Calculated properties

HSE06 on r2SCAN geometries gives an H atom (neighbours Ga at 1.62 Å (which has 2 O), Zn at 1.75 Å (4 O); nearest O at 2.21 and 2.47 Å) at an O vacancy with one H 2.6 Å away (charge -1; as H on metal; the missing O was bonded to 1 In, 1 Ga and 1 Zn; the metals nearest to the vacant site are In at 1.5 Å, Ga at 1.6 Å, Ga at 2.6 Å, Ga at 3.5 Å and Ga at 3.6 Å) in InGaZnO4 in the amorphous state (remark: such values missed their lab check, which had only other elements; a learned potential made the glass; the structure isn't a minimum in HSE06; metals trap two of the electrons, and in HSE06 such forms are almost never as stable as charge +1) an electric quadrupole coupling constant C_Q of the ²H nucleus of 0.080 MHz and a ηQ of 0.35. r2SCAN predicts that Mo substituting for Si (Mo_Si) in RhSi (space group Pnma) (chemical potentials bounded by the elemental phases or spontaneous vacancy formation, competing compounds not considered) (remark: not checked against measurements) has a solution energy of Mo under Rh-rich conditions, relative to bulk Mo of 1.90 eV and a solution energy of Mo under Si-rich conditions, relative to bulk Mo of 3.59 eV. rev-vdW-DF2 gives the reaction Ni(iPr-dad)2(g) + 3/4 [AlH(CH3)2]2(g) → NiAl(s) + 1/2 Al(CH3)3(g) + 4 CH3CH(CH3)NCH2(g) + 1/2 CH3CCH(g) (iPr-dad: 1,4-diisopropyl-1,4-diazabutadiene) (remark: this method missed its lab check, putting depositions too far uphill) a ΔE_elec of reaction of 1.52 eV, a reaction free energy ΔG(T = 200 °C, pi = 1 bar for each gas) of -1.39 eV, a reaction free energy ΔG(T = 300 °C, pi = 1 bar for each gas) of -1.98 eV and a reaction free energy ΔG(T = 400 °C, pi = 1 bar for each gas) of -2.55 eV. DD-PBE0 on HSE06 geometries predicts that the complex formed by F substituting for C and Sc substituting for Si (F_C–Sc_Si) in 4H-SiC (4H phase, S = 1/2 center at the Si h site and C k site, net charge -1 e, local symmetry close to Cs) has a spin population summed over all C atoms of 0.21 electrons, a spin population summed over all F atoms of 0.05 electrons, a spin population summed over all Sc atoms of 0.21 electrons and a spin population summed over all Si atoms of 0.53 electrons. rev-vdW-DF2//r2SCAN+rVV10 predicts that the reaction In (adatom) + As (top layer) → In (top layer) + As (adatom) (an adatom's exchange into the top layer) on clean As-terminated Si(001)-(2×1) (2.36 nm² supercell) (remark: not checked against measurements; a higher saddle may lie on the way) has a forward activation energy of 1.40 eV and a reverse barrier of 0.54 eV. LAK on r2SCAN geometries gives an O atom (bonded to 2 Ga and 1 Zn; 3.84 Å from the defect) at an O vacancy holding one H (charge +1; as H on metal; the missing O was bonded to 1 Ga and 3 Zn; nearest metals Zn at 2.0 Å, Zn at 2.0 Å, Ga at 2.1 Å, Zn at 2.1 Å and Ga at 3.2 Å) in amorphous Ga-Zn oxide (Ga:Zn = 1:1) (remark: such values missed their lab check; a learned potential made the glass) an oxygen-17 quadrupolar coupling C_Q of 4.40 MHz. r2SCAN ΔSCF on r2SCAN+rVV10 geometries predicts that a C atom (bonded to 3 C and O) of intact adsorbed tBuOH on pristine CoSi2(111) terminated by a complete Si–Co–Si triple layer (0.91 nm⁻² coverage) (remark: its lab check passed, but had no case like this) has a C 1s BE (vs. EF, one-point calibration to experiment) of 286.97 eV. LDA gives anatase-type TiO2 with Ti-site co-doping by 1 Nd and 1 Ta per 16 formula units (stress-free Pm cell, most stable ordering found, in the frame of the ideal anatase cell with a ≤ b) (remark: the same calculation in r2SCAN+rVV10 missed its lab check; functionals disagree on whether it's polar; the cell is polar, so this may be a frozen ferroelectric's response) a frequency of the soft mode polarized along a of 265 cm⁻¹, a frequency of the soft mode polarized along b of 18 cm⁻¹, a frequency of the c-polarised soft phonon of 307 cm⁻¹, a soft-mode fraction of the ionic dielectric tensor component ε_ion,aa of 0.30, a Δε_soft/ε_ion along b of 0.83 and a ratio of the soft-mode dielectric strength to the ionic permittivity along c of 0.38. r2SCAN predicts that an O atom (bonded to 2 In, 1 Ga and 2 Zn; 2.91 Å from the defect) at an O vacancy (charge 0; the missing O was bonded to 2 In and 2 Zn; nearest metals Zn at 1.4 Å, Zn at 1.5 Å, In at 2.4 Å, In at 2.6 Å and Zn at 3.6 Å) in amorphous phase of In-Ga-Zn-O with 3:1:1 cation stoichiometry (remark: not checked against measurements; a learned potential made the glass; with the core hole its sign may differ) has an initial-state chemical shift of the O 1s binding energy from its mean in the defect-free film of -0.23 eV and an initial-state chemical shift of the O 1s XPS binding energy from the same atom's defect-free value of -0.03 eV. r2SCAN on HSE06 geometries gives the complex formed by Zr substituting for Hf and an interstitial Cu atom (Zr_Hf–Cu_i) in monoclinic HfO2 (space group P21/c) (charge 0, spin 1/2, about C1 symmetry, nucleus: O with 3 Hf at 2.10 to 2.29 Å, 1 Cu at 2.19 Å and 1 Zr at 2.24 Å, 2.24 Å from the atom with the most spin) (remark: this charge is never the stable one; in a test radical the isotropic part was over 25% off the all-electron value) an isotropic ¹⁷O hyperfine constant A_iso of -48.4 MHz and an anisotropic ¹⁷O hyperfine coupling constant b (A∥ = a + 2b) of -10.2 MHz. r2SCAN+rVV10//rev-vdW-DF2 predicts that CH3CHCH3 adsorbate on Ni2Al3(10-11), Al-terminated (remark: the same calculation in rev-vdW-DF2 missed its lab check) has a formation energy relative to CH4(g) and H2(g) of 1.22 eV. HSE06 predicts that Cr substituting for Ce (Cr_Ce) in ceria (CeO2) (remark: this charge state isn't settled) has a nearest-neighbor Cr-O distance (charge state +2) of 1.64 Å, a displacement of Cr from the lattice site in charge state +2 of 0.00 Å, a nearest-neighbor Cr-O distance (charge state 0) of 1.77 Å, a displacement of Cr from the lattice site in charge state 0 of 0.76 Å, a nearest-neighbor Cr-O distance (charge state -2) of 1.76 Å and a displacement of Cr from the lattice site in charge state -2 of 0.75 Å. r2SCAN molecular dynamics predicts that the recoil ejection of H from the surface of initially clean asymmetric-dimer Si(100)-p(2×2) with HCl added to a coverage of 1.7 × 10¹⁴ cm⁻² (H coordinated to 1 Si of the surface and sitting 0.51 Å below the top atom, one run after a 3.706 eV kick straight out along the normal, lateral cell area 1.18 nm², 0 K) has a force pulling the H atom back toward the surface at 2.14 fs of 2.93 eV/Å, a force pulling the H atom back toward the surface at 4.94 fs of 2.41 eV/Å, a force pulling the H atom back toward the surface at 9.17 fs of 0.80 eV/Å and a force pulling the H atom back toward the surface at 15.19 fs of 0.32 eV/Å. B3LYP-D4/C-PCM gives the aqueous oxidation of the Ga-P bond of Ga(OH)2(H2O)-PH2 (a cluster model of GaP) by Cl2 (3 further explicit waters, etchant at 1 mol/L, multistep oxidation) (remark: this method missed its lab check; rough, as its top isn't a saddle; the metal has fewer neighbors than in many solids, so may react far more easily than its film; the metal may hold too few waters; ωB97M-V's barriers on metals are below measured ones) a G(top) − G(bottom) at 25 °C for the two points that set the ωB97M-V barrier of -2.8 kJ/mol. TASK on r2SCAN geometries predicts that anatase TiO2 (I41/amd) doped with Sb on 1.56% of the Ti sites (4.6×10²⁰ cm⁻³) (neutral dopants arranged periodically, fixed undoped r2SCAN cell, without spin-orbit interaction) (remark: the same calculation in HSE06 missed its lab check) has a calculated band gap change of the undoped host at the same electron concentration in a jellium background of 0.027 eV, a conductivity effective mass of the undoped host with an equal electron concentration in jellium of 0.812 m0 and an unscreened Drude plasma energy with the dopants replaced by jellium at the same free-electron density of 0.881 eV. TASK gives a C dangling bond (backed by three Si, a C adatom over a second-layer C) with added H near the interface of nitrided SiO2 on the polar faces of 4H-SiC (0.4 Å from interface 1 on the nitrided amorphous SiO2 side, Si face (0001) of 4H-SiC) (remark: one site in one model; one charge is only metastable; a lower structure may be missing; the defect moves or rebonds away from this site; the same calculation in HSE06 missed its lab check) an E(+1/0) − EV in terms of the 4H-SiC valence band edge of -0.11 eV. rev-vdW-DF2//r2SCAN+rVV10 gives the etch step (*NH)2(*O)Si(OH) + H2O(g) → (*NH)(*O)Si(OH)2 + *NH2 (H2O breaking the Si-N back bond, with a neighbouring group of the surface as the proton's relay) on a-Si2N2O (1.7 NH2 nm⁻², 3.4 OH nm⁻², 3.4 NH nm⁻²) (Si site, starting coordination 2 O (1.62, 1.66 Å) + 2 N (1.70, 1.73 Å), rupture of the 1.73 Å bond, lateral cell area 1.18 nm²) (remark: not checked against measurements; one patch of a glass that a learned potential made; one site of one small amorphous model; the surface is metastable, as it has a lower form) an energy of adsorption before reaction (negative = favourable) of -0.68 eV and a relative energy of the product at the best site found (separated reactants as zero) of -0.85 eV. a mean-field microkinetic model on RPBE//rev-vdW-DF2 (worse than guessing on published processes) predicts that thermal ALD of CuAl2 on Al-terminated θ-CuAl2(001) from Cu(P(CH3)3)(acac), then AlCl3, then H2 (doses: 10 Pa for 2 s then 100 Pa for 10 s then 100 Pa for 10 s, with 5 s purges, acac: acetylacetonate) (remark: this model missed its lab check; the precursor already loosens a ligand as it lands; the model has no sink for the precursor's carbon, so any that stays limits growth; saturation is unsure, as dense layers rebuild the surface; no growth of CuAl2, with solid C favoured; that may be false, as this functional puts deposition too far uphill; not yet steady) has a net Cu loading per cycle at T = 200 °C of -0.029 atoms/nm². r2SCAN gives Cd substituting for Ni (Cd_Ni) in Ni2Si (space group Pnma) (most stable of the symmetry-inequivalent sites, chemical-potential limits from the pure elements or the onset of spontaneous vacancies, other compounds neglected) (remark: not checked against measurements) a solution energy of Cd under Ni-rich conditions, relative to bulk Cd of 2.71 eV and a solution energy of Cd under Si-rich conditions, relative to bulk Cd of 1.92 eV. harmonic transition-state theory on optB88-vdW//rev-vdW-DF2 gives the reaction TiCl4* → TiCl3* + Cl* on Al-terminated γ-TiAl(110) precovered with 8.8 Cl per nm² (supercell area of 1.37 nm²) (remark: the same calculation in rev-vdW-DF2 missed its lab check on clean surfaces' barriers; the surface itself rearranges; the layer has a lower arrangement that the search missed; the layer rearranges into a higher form than its reference, and a lower one may exist; the search may have missed a lower arrangement of the layer; may include a further rebuilding of the surface; the layer is metastable; only an estimate, as no saddle converged; may be too fast, as any rise to the separated fragments isn't counted) a log10(k1/s⁻¹), forward step, T = 200 °C of -19.9, a log10(k1/s⁻¹), forward step, T = 300 °C of -14.5 and a log10(k1/s⁻¹), forward step, T = 400 °C of -10.7. PBEsol ΔSCF on HSE06 geometries predicts that a Zn atom (bonded to 4 O at 1.91 to 2.15 Å; 2.1 Å from the defect's centre; 0.1 Å into the amorphous Al2O3 from the interface) at an O vacancy (charge +2; 1.0 Å into the amorphous InGaZn4O7 from the interface) in a stack of non-crystalline Al2O3 layer over a non-crystalline InGaZn4O7 underlayer (remark: atoms' shifts narrowly missed their lab check; one small model of the interface; includes a wider rearrangement of the stack; includes this model's interface dipole) has a Zn 2p binding energy shift relative to the average inside the defect-free amorphous InGaZn4O7 of 1.16 eV, an initial-state term of the Zn 2p XPS chemical shift, measured from the mean peak position within the amorphous InGaZn4O7 layer of the model without the defect of 0.88 eV and a total minus initial-state Zn 2p BE shift, both measured from the mean line inside the amorphous InGaZn4O7 with the defect absent of 0.28 eV. HSE06 gives oxygen-vacancy–nitrogen complex near the interface of an amorphous ZrO2 film on amorphous SiO2 (in the amorphous ZrO2, 0.3 Å away from interface 1) (remark: one site in one model) a net spin magnetic moment in charge state 0 of 1 Bohr magnetons, a closest-neighbor bond length of the N atom, to Si, charge state 0 of 1.719 Å, an atomic charge of N in the intrinsic atomic orbital basis, charge state 0 of -0.78 e and a highest Hirshfeld atomic spin density, on N, q = 0 of 0.76 Bohr magnetons. rev-vdW-DF2//r2SCAN+rVV10 gives the etch step (*Ge)(*GeH)GeF2 + HF(g) → (*GeH)GeF3 + *GeH (HF breaking the Ge-Ge back bond; once the site has reacted with 1 HF) on hydrogen-terminated germanium (110) with one Ge-H bond per top-layer atom (cell area 1.36 nm²) (remark: r2SCAN+rVV10 missed its lab check on barriers; a higher saddle may lie on the way) an activation energy Ea with respect to the adsorbed reactant state of 1.42 eV, a ΔETS vs. isolated reactants of 1.05 eV and a reverse barrier of 1.53 eV. r2SCAN ΔSCF on r2SCAN+rVV10 geometries predicts that a surface Ga atom (bonded to 3 O, and to Cl of the adsorbate; 0.1 Å below the adsorbate-free surface's top heavy atom; one of 2 alike) beside reacted MoO2Cl2 (split into ClMoO2 (on Ga and O) and Cl (on Ga)) on β-Ga2O3 (010) surface without adsorbates (0.73 nm⁻² coverage) (remark: its lab check passed, but had no case like this; the surface is metastable, as it has a lower form; its calibration, in a metal, may not carry over; other products may be lower) has a BE(Ga 2p3/2) relative to E_vac of the surface prior to adsorption (single-line experimental calibration) of 1123.75 eV. rev-vdW-DF2 gives an ordered monolayer of the carboxylic acid C12H22O2 (R-COOH → RCOO* + ½ H2, R = undec-10-enyl) on bare TiN(100) (3.2 molecules per nm², 2 per cell) (remark: not checked against measurements) a reaction energy per molecule relative to the uncoated surface and gas-phase molecules (negative = favorable) of -2.97 eV, a reaction energy per unit area relative to the uncoated surface and gas-phase molecules (negative = favorable) of -9.5 eV/nm² and a work function of the bare surface of 3.18 eV. HSE06-D3(BJ)//r2SCAN+rVV10 with a CCSD(T) cluster correction predicts that the reaction O-AlBr2* + NH3 → O-AlBr(NH2)* + HBr (co-reactant's ligand exchange; following O-H* + AlBr3 → O-AlBr2* + HBr; the grafted Al is bonded to one O and one OH of the surface) on (101) face of α-cristobalite (SiO2) bearing 4.9 single silanols (≡Si–OH) per square nanometre (cell area 1.63 nm²) (remark: not checked against measurements; other bonds change too) has a reaction energy with reactants and products at infinite separation of -0.70 eV. optB86b-vdW on r2SCAN geometries gives Cd on Al's site in Al3Sc (space group Pm-3m) (remark: not checked against measurements) a solution energy of Cd relative to bulk Cd and bulk Al of 0.40 eV. r2SCAN with HSE06 band edges predicts that Mn on Al's site in Al7BN8 (space group Cm) (an ordered alloy, on the 4b site with 4 N neighbours at a mean 1.90 Å, in the growth that favours it most, with chemical potentials relative to the elements of -0.43 eV for Mn and -2.23 eV for Al) (remark: the host itself is unstable; the chemical potentials are unsure; not checked against measurements) has an energy of formation for net charge +2 with the electron chemical potential at the VBM of -2.38 eV, an energy of formation for net charge +1 with the electron chemical potential at the VBM of -0.74 eV, an energy of formation for net charge 0 with the electron chemical potential at the VBM of 1.15 eV, an energy of formation for net charge -1 with the electron chemical potential at the VBM of 3.78 eV, an energy of formation for net charge -2 with the electron chemical potential at the VBM of 8.59 eV and an energy of defect formation with the Fermi level at the gap centre of 1.15 eV. r2SCAN gives Y_Hf near the a-HfO2/a-InGaZn4O7 interface (within a-HfO2, 0.7 Å beyond interface 1, first shell of 5 O) (remark: one site in one model; involves a charge at which the stack's own anions bond to each other; the same calculation in HSE06 missed its lab check) a Hubbard U of the defect level, U_eff, with q = 0 as the middle charge state of 0.18 eV. PW6B95-D3(BJ)//ωB97X-D3(BJ) predicts that the gas-phase protolysis RuOF4 + H2O2 → RuO(OOH)F3 + HF (remark: the same calculation in ωB97M-V missed its lab check on transition metals' reaction enthalpies) has a heat of reaction ΔH at 298 K of -65.7 kJ/mol. r2SCAN with half a core hole gives an O atom (neighbours Ga at 1.82 Å (which has 4 O), Ga at 1.95 Å (5 O), Ga at 1.98 Å (5 O)) in amorphous phase of In-Ga-Zn-O with 1:2:1 cation stoichiometry (defect-free, melt-quenched sample 8, broadened by 1 eV, energy scale aligned to the experimental peak of ZnO) (remark: such values missed their lab check; a learned potential made the glass) an oxygen K-edge XAS onset (0.25 Mb cross-section threshold) of 532.73 eV, a center of gravity of the O K-edge absorption from 528 to 548 eV of 539.29 eV, an O K-edge XANES peak energy (peak 1 of 3) of 535.2 eV, an energy of the 2nd of 3 maxima in the oxygen K-edge X-ray absorption spectrum of 538.5 eV and an O K-edge XANES peak position (peak 3 of 3) of 540.8 eV. r2SCAN+rVV10//rev-vdW-DF2 predicts that the reaction 7/2 [Al(N(CH3)2)3]2(g) + ZrBr4(g) → ZrAl3(s) + 4 Al(N(CH3)2)2Br(g) + 13 CH3NCH2(g) + 13/2 H2(g) (remark: this method missed its lab check, putting depositions too far uphill) has a ΔE_elec of reaction of 27.04 eV, a reaction free energy ΔG(T = 200 °C, pi = 1 bar for each gas) of 9.87 eV, a reaction free energy ΔG(T = 300 °C, pi = 1 bar for each gas) of 6.82 eV and a reaction free energy ΔG(T = 400 °C, pi = 1 bar for each gas) of 3.76 eV.